Calculations on CuPd3Pt2 (P4/mmm) (+1.6% axial strain in the [100] direction) with PET-OMat-S (machine-learned potential) yield an E_strain of 1.650 meV per atom and a uniaxial stress σ (positive in tension) of 2.135 GPa.

Calculations on Mo2TiHfO10 (P-1) (+2.4% axial strain in the [001] direction) with r2SCAN yield an E_strain of 6.600 meV per atom and a uniaxial stress σ (positive in tension) of 5.777 GPa.

Calculations on Nb4O5 (P4_2/nmc) (+1.2% isotropic strain within the (100) plane) with PET-MAD-S 1.6 (machine-learned potential) yield an E_strain of 4.091 meV per atom and an average of the two in-plane principal stresses (tension taken as positive) of 4.580 GPa.

With PBEsol, we obtain for Nb4NaK3O12 (Im-3m) (under biaxial strain of -3.6% in the (111) plane, other dimensions fixed) an E_strain of 50.22 meV per atom and an average of the two in-plane principal stresses (tension taken as positive) of -18.76 GPa.